## tetragonal Ru2HfIn (P4/mmm)
r2SCAN results
real part of the dielectric function at 633 nm: 12
imaginary permittivity ε″ at 633 nm: 16